| Compound | Case | Method | Remark | In 1s BE shift (initial state only) vs. mean In BE of the defect-free film [eV] | Initial-state In 1s core-level binding energy shift relative to the same atom in the defect-free structure [eV] |
|---|---|---|---|---|---|
| amorphous InGaZnO_x (In/Ga/Zn molar ratio 3/2/1) | In atom (neighbours O at 2.12, 2.12, 2.14, 2.14 and 2.16 Å; nearest metal Zn at 3.07 Å; 2.2 Å from the defect) at an O vacancy (charge +2; the missing O was bonded to 2 In and 1 Ga; nearest metals In at 2.2 Å, Ga at 2.3 Å, In at 2.6 Å, In at 3.0 Å and Ga at 3.4 Å) | DFT-r2SCAN | not checked against measurements; a learned potential made the glass; without the cell's charged background, about 0.2 eV higher per unit of positive charge; with the core hole its sign may differ | 0.33 | 0.73 |
| amorphous InGaZnO_x (In/Ga/Zn molar ratio 2/1/1) | In atom (neighbours O at 2.04, 2.04, 2.18, 2.18 and 2.29 Å; nearest metal Zn at 2.92 Å; 2.57 Å from the defect) at interstitial H (charge +1; as a hydroxyl; nearest metals In at 2.6 Å, Ga at 2.6 Å, In at 2.7 Å, Ga at 2.8 Å and In at 2.8 Å) | DFT-r2SCAN | not checked against measurements; a learned potential made the glass; without the cell's charged background, about 0.2 eV higher per unit of positive charge; with the core hole its sign may differ | 0.55 | 0.45 |
| amorphous In-Ga oxide (In:Ga = 3:1) | In atom (bonded to 4 O; to 5 O without the defect; 2.17 Å from the defect) at an O vacancy holding one H (charge -1; as H on metal; the missing O was bonded to 4 In; nearest metals Ga at 1.6 Å, In at 2.2 Å, In at 2.3 Å, In at 2.6 Å and In at 3.7 Å) | DFT-r2SCAN | not checked against measurements; a learned potential made the glass; it may ionize in a larger cell; metals trap two of the electrons, and in HSE06 such forms are almost never as stable as charge +1; without the cell's charged background, about 0.2 eV higher per unit of positive charge; with the core hole its sign may differ | -0.05 | 0.22 |
| InGaZnO₄ in a low-density amorphous state at 4.75 g/cm³ | In atom (neighbours O at 2.08, 2.09, 2.12 and 2.50 Å; H at 1.92 Å; nearest metal Ga at 3.21 Å; 1.92 Å from the defect) at an O vacancy holding one H (charge +1; as H on metal; the missing O was bonded to 3 In; nearest metals In at 2.2 Å, In at 2.2 Å, In at 3.0 Å, Zn at 3.2 Å and In at 3.7 Å) | DFT-r2SCAN | not checked against measurements; a learned potential made the glass; without the cell's charged background, about 0.2 eV higher per unit of positive charge; with the core hole its sign may differ | 0.56 | 0.58 |
| amorphous In-Ga-Zn oxide (In:Ga:Zn = 4:1:1) | In atom (bonded to 6 O; 3.98 Å from the defect) at an O vacancy holding one H (charge +1; as H on metal; the missing O was bonded to 2 In and 1 Ga; nearest metals In at 2.0 Å, In at 2.2 Å, Ga at 2.9 Å, In at 3.3 Å and In at 3.9 Å) | DFT-r2SCAN | not checked against measurements; a learned potential made the glass; includes a lasting rearrangement of the glass; without the cell's charged background, about 0.2 eV higher per unit of positive charge; with the core hole its sign may differ | -0.41 | -0.04 |
| amorphous In-Zn oxide (In:Zn = 1:1) | In atom (bonded to 5 O; 3.51 Å from the defect) at an O vacancy (charge 0; the missing O was bonded to 1 In and 3 Zn; nearest metals Zn at 1.5 Å, Zn at 1.7 Å, Zn at 1.7 Å, Zn at 2.7 Å and In at 3.0 Å) | DFT-r2SCAN | not checked against measurements; a learned potential made the glass; it may ionize in a larger cell; includes a lasting rearrangement of the glass; with the core hole its sign may differ | -0.15 | -0.19 |
| amorphous InGaZnO_x (In/Ga/Zn molar ratio 1/1/4) | In atom (bonded to 6 O; to 5 O without the defect; 2.67 Å from the defect) at interstitial H (charge -1; as a hydroxyl; nearest metals Zn at 2.5 Å, In at 2.5 Å, Zn at 2.6 Å, Zn at 2.6 Å and In at 2.7 Å) | DFT-r2SCAN | not checked against measurements; a learned potential made the glass; it may ionize in a larger cell; metals trap two of the electrons, and in HSE06 such forms are almost never as stable as charge +1; includes a lasting rearrangement of the glass; without the cell's charged background, about 0.2 eV higher per unit of positive charge; with the core hole its sign may differ | 0.15 | 0.23 |
| In₂O₃ (amorphous) | In atom (bonded to 5 O; 2.24 Å from the defect) at interstitial H (charge -1; as a hydroxyl; nearest metals In at 2.2 Å, In at 2.4 Å, In at 2.5 Å, In at 3.0 Å and In at 3.4 Å) | DFT-r2SCAN | not checked against measurements; a learned potential made the glass; it may ionize in a larger cell; metals trap two of the electrons, and in HSE06 such forms are almost never as stable as charge +1; without the cell's charged background, about 0.2 eV higher per unit of positive charge; with the core hole its sign may differ | 0.32 | 0.28 |
| amorphous oxide of In and Ga in the atomic ratio 1:1 | In atom (bonded to 6 O; to 5 O without the defect; 2.72 Å from the defect) at interstitial H (charge +1; as a hydroxyl; nearest metals In at 2.7 Å, In at 2.7 Å, In at 2.7 Å, Ga at 3.0 Å and In at 3.3 Å) | DFT-r2SCAN | not checked against measurements; a learned potential made the glass; without the cell's charged background, about 0.2 eV higher per unit of positive charge; with the core hole its sign may differ | -0.10 | -0.34 |
| amorphous InGaZnO_x (In/Ga/Zn molar ratio 3/1/1) | In atom (bonded to 6 O; 3.39 Å from the defect) at an O vacancy (charge +2; the missing O was bonded to 4 In; nearest metals In at 2.4 Å, Ga at 2.4 Å, In at 2.6 Å, In at 2.7 Å and In at 2.7 Å) | DFT-r2SCAN | not checked against measurements; a learned potential made the glass; the structure isn't a minimum in HSE06; without the cell's charged background, about 0.2 eV higher per unit of positive charge; with the core hole its sign may differ | 0.02 | 0.24 |
| amorphous oxide of In and Ga in the atomic ratio 2:1 | In atom (bonded to 6 O; 3.61 Å from the defect) at interstitial H (charge +1; as a hydroxyl; nearest metals In at 2.4 Å, In at 2.6 Å, In at 2.7 Å, In at 2.7 Å and Ga at 2.9 Å) | DFT-r2SCAN | not checked against measurements; a learned potential made the glass; without the cell's charged background, about 0.2 eV higher per unit of positive charge; with the core hole its sign may differ | -0.18 | 0.02 |
| amorphous InGaZnO_x (In/Ga/Zn molar ratio 5/1/3) | In atom (bonded to 5 O and 1 H; to 6 O without the defect; 2.38 Å from the defect) at an O vacancy holding two H (charge 0; as two H on metals; the missing O was bonded to 3 In and 1 Zn; nearest metals In at 2.0 Å, In at 2.5 Å, Zn at 2.5 Å, In at 2.7 Å and In at 2.8 Å) | DFT-r2SCAN | not checked against measurements; a learned potential made the glass; includes a lasting rearrangement of the glass; with the core hole its sign may differ | 0.11 | -0.15 |
| amorphous InGaZnO_x (In/Ga/Zn molar ratio 2/1/2) | In atom (bonded to 5 O; 2.50 Å from the defect) at interstitial H (charge +1; as a hydroxyl; nearest metals In at 2.5 Å, Ga at 2.7 Å, In at 2.7 Å, In at 2.9 Å and Ga at 2.9 Å) | DFT-r2SCAN | not checked against measurements; a learned potential made the glass; without the cell's charged background, about 0.2 eV higher per unit of positive charge; with the core hole its sign may differ | 0.45 | 0.18 |
| amorphous oxide of In and Zn in the atomic ratio 1:3 | In atom (bonded to 5 O; to 6 O without the defect; 2.40 Å from the defect) at an O vacancy (charge 0; the missing O was bonded to 2 In and 2 Zn; nearest metals Zn at 1.5 Å, In at 1.9 Å, In at 2.4 Å, Zn at 2.6 Å and Zn at 3.0 Å) | DFT-r2SCAN | not checked against measurements; a learned potential made the glass; it may ionize in a larger cell; includes a lasting rearrangement of the glass; with the core hole its sign may differ | 0.31 | 0.38 |
| amorphous InGaZnO_x (In/Ga/Zn molar ratio 2/1/3) | In atom (bonded to 6 O; 2.49 Å from the defect) at interstitial H (charge -1; as a hydroxyl; nearest metals Zn at 2.3 Å, Zn at 2.4 Å, Zn at 2.5 Å, In at 2.5 Å and Zn at 2.7 Å) | DFT-r2SCAN | not checked against measurements; a learned potential made the glass; it may ionize in a larger cell; metals trap two of the electrons, and in HSE06 such forms are almost never as stable as charge +1; includes a lasting rearrangement of the glass; without the cell's charged background, about 0.2 eV higher per unit of positive charge; with the core hole its sign may differ | -0.67 | 0.26 |
| amorphous In-Ga-Zn oxide (In:Ga:Zn = 4:2:3) | In atom (bonded to 6 O; 3.81 Å from the defect) at an O vacancy (charge 0; the missing O was bonded to 2 In and 2 Ga; nearest metals Ga at 1.5 Å, Ga at 1.9 Å, In at 2.4 Å, In at 2.5 Å and Zn at 3.5 Å) | DFT-r2SCAN | not checked against measurements; a learned potential made the glass; it may ionize in a larger cell; with the core hole its sign may differ | 0.20 | 0.18 |